{"compound": "trigonal ZrTa₅C₆ (zirconium tantalum carbide)", "space_group": "P3̄m1", "system": "neutral Cᵢ center, 36-atom simulation cell, with respect to the elemental phases", "method": "MACE-MPA-0 (machine-learned potential)", "formation energy E_f [eV]": 4.11}
{"compound": "rhombohedral MgPbSeTe", "space_group": "R3m", "system": "neutral V(Te) center, 28-atom simulation cell, with respect to the elemental phases", "method": "TPSS", "remark": "doubtful: it includes the strain energy of another functional's geometry", "formation energy E_f [eV]": 1.90}
{"compound": "monoclinic SiGe₅N₈", "space_group": "Pm", "system": "neutral V(Ge) center (site 4 of 5), 42-atom simulation cell, with respect to the elemental phases", "method": "optB86b-vdW", "remark": "doubtful: it includes the strain energy of another functional's geometry", "formation energy E_f [eV]": 8.79}
{"compound": "NbS₂ (niobium sulfide)", "system": "neutral S(Nb) center in a sheet, 36-atom host supercell, S-rich regime", "method": "PBE", "formation energy E_f [eV]": 1.14}
{"compound": "L12 Mg₃Sn", "system": "neutral Sn(Mg) center, 32-atom host supercell, Sn-rich regime", "method": "LAK", "remark": "doubtful: it includes the strain energy of another functional's geometry", "formation energy E_f [eV]": 0.33}
{"compound": "HfZrGe2O8", "space_group": "I-4", "system": "neutral Ge vacancy (site 1 of 2), 24-atom cell, from the pure elements", "method": "MACE-MPA-0 (machine-learned potential)", "formation energy E_f [eV]": 10.35}
{"compound": "hexagonal Be₂Cr intermetallic", "space_group": "P6₃/mmc", "system": "neutral Bᵢ center, 36-atom host supercell, Be-rich regime", "method": "PET-OMat-S (machine-learned potential)", "formation energy E_f [eV]": 2.66}
{"compound": "trigonal In₃GaN₄ (indium gallium nitride)", "space_group": "P3m1", "system": "neutral V(N) center (site 2 of 4), 32-atom simulation cell, with respect to the elemental phases", "method": "r2SCAN", "remark": "doubtful: it includes the strain energy of another functional's geometry", "formation energy E_f [eV]": 1.86}
{"compound": "Ru", "system": "neutral Hᵢ center, 36-atom simulation cell, with respect to the elemental phases", "method": "SevenNet-l3i5 (machine-learned potential)", "formation energy E_f [eV]": 1.08}
{"compound": "AlBP2", "space_group": "R3m", "system": "neutral B vacancy, 28-atom cell, from the pure elements", "method": "MACE-MPA-0 (machine-learned potential)", "formation energy E_f [eV]": -0.01}
{"compound": "trigonal MoReS₃Te", "space_group": "P3m1", "system": "neutral Teᵢ center, 24-atom simulation cell, with respect to the elemental phases", "method": "SevenNet-0 (machine-learned potential)", "remark": "doubtful: it includes the strain energy of another functional's geometry", "formation energy E_f [eV]": 3.01}
{"compound": "trigonal Ge₃Si₂C", "space_group": "P3m1", "system": "neutral V(C) center, 24-atom simulation cell, with respect to the elemental phases", "method": "LAK", "remark": "doubtful: it includes the strain energy of another functional's geometry", "formation energy E_f [eV]": -1.85}
{"compound": "trigonal Hf₂SSe₂Te", "space_group": "P3m1", "system": "neutral Te(S) center, biaxially strained by +1.2% in the (0001) plane (ordered-cell indices), supercell of 24 atoms, chemical potentials of the pure elements", "method": "LAK", "remark": "doubtful: it includes the strain energy of another functional's geometry", "formation energy E_f [eV]": 2.00}
{"compound": "orthorhombic PtPd₅Si₃ (platinum palladium silicide)", "space_group": "Amm2", "system": "neutral V(Pd) center (site 1 of 3), 36-atom simulation cell, with respect to the elemental phases", "method": "r²SCAN+D3(BJ)+SOC", "remark": "doubtful: it includes the strain energy of another functional's geometry", "formation energy E_f [eV]": 1.81}
{"compound": "trigonal W₄S₅Se₃", "space_group": "P3m1", "system": "neutral Se(W) center (site 3 of 4), 36-atom simulation cell, with respect to the elemental phases", "method": "PBE+D3(BJ)", "formation energy E_f [eV]": 5.10}
{"compound": "TaW3S4Se4", "space_group": "P3m1", "system": "neutral O interstitial, 36-atom cell, from the pure elements", "method": "PBE+D3(BJ)", "formation energy E_f [eV]": -0.66}